Compound & Symmetry & Case & Functional & Remark & Result \\
\hline
cubic calcium zirconate & Pm-3m, cubic & - & r2SCAN & - & net magnetic moment 0.0 μB/atom \\
Rb3Cu3Bi2 & R-3m, rhombohedral & - & r²SCAN+rVV10 & - & formation energy -0.1 eV/atom \\
Ba3AcAs3 & R3c & - & r²SCAN+rVV10 & - & formation energy -1.5 eV/atom \\
BPS3 & P213, cubic & - & r2SCAN & - & net magnetic moment 0.0 μB/atom \\
K2NiFeO4 & I-4, tetragonal & start: HSE06 & DFT (HSE06) & - & band gap of the HSE06 run from which G0W0 starts 3.04 eV \\
Na3Mn2Sb3O12 & P1 & - & r²SCAN+U & - & density 5.05 g/cm³; energy above competing phases 33 meV/atom \\
CuFe2CrS5 & P21/m, monoclinic & - & r2SCAN & - & density 3.79 g/cm³; energy above competing phases 35 meV/atom; cohesive energy 4.16 eV/atom \\
CsAgH2 & Fd-3m & - & AFQMC on cohesion (against r²SCAN) & - & correction by AFQMC to the cohesive energy -0.02 eV per atom \\
LaBe2H7 & P1, triclinic & - & HSE06 & - & calculated least direct gap 4.27 eV \\
IrPbBi3Br2 & C2/m, monoclinic & - & PBE & - & volume 36 Å³/atom \\
K3Sb4As3 & P-3, trigonal & - & PBE & - & net magnetic moment 0.0 μB/atom \\
Cs3SbTe4 & I-43m, cubic & - & r2SCAN & - & density 4.34 g/cm³; energy above competing phases 34 meV/atom \\
U3Pd3Sb4 & I-43d, cubic & - & PBE & - & volume 23 Å³/atom \\
Cu2PtCl6 & C2/m & - & r²SCAN+rVV10 & - & density 4.38 g/cm³; energy above competing phases 26 meV/atom; cohesive energy 3.18 eV/atom \\
Rh2PbBi3 & Pm, monoclinic & - & r2SCAN & - & net magnetic moment 0.0 μB/atom \\
Gd6IrAg2 & P-62m, hexagonal & - & r2SCAN & - & density 9.21 g/cm³; cohesive energy 4.46 eV/atom; states at Fermi level 0.82 per eV per atom \\
LaLuO2F2 & P2/c, monoclinic & - & HSE06 & - & calculated band gap 6.3 eV \\
Li3RhO3 & P1, triclinic & - & r2SCAN & - & density 4.62 g/cm³; energy above competing phases 17 meV/atom; cohesive energy 4.32 eV/atom \\
Na2TeBr6 & P-31m, trigonal & - & r²SCAN+rVV10 & - & calculated band gap 2.6 eV \\
CoCuAl3 & P3m1, trigonal & - & PBE & - & net magnetic moment 0.0 μB/atom \\
TiNiSi & P-62m, hexagonal & - & r2SCAN & the magnetic order is undecided & largest atomic moment 0.07 μB; magnetisation 0.05 T; size of the spin polarisation at Fermi level 19 %; lead of parallel spins over the best other order 1 meV per magnetic atom \\
TlTaOCl4 & C2, monoclinic & - & r²SCAN+rVV10 & - & net magnetic moment 0.0 μB/atom \\
Sr5IrPbGe & Fmmm & - & r2SCAN & - & net magnetic moment 0.0 μB/atom \\
AcNpO4 & C2/c & - & PET-OMat, harmonic (on a structure that the potential relaxed and DFT didn't) & - & lowest optical phonon at Γ (negative if imaginary) by a learned potential 74 cm⁻¹; highest phonon at Γ without the LO shift by a learned potential 630 cm⁻¹; lowest phonon among the waves that double the cell (negative if imaginary) by a learned potential 48 cm⁻¹; most imaginary phonon (negative, or 0 if there is none) by a learned potential 0 cm⁻¹; top of the phonon spectrum by a learned potential 630 cm⁻¹; mean phonon frequency by a learned potential 264 cm⁻¹ \\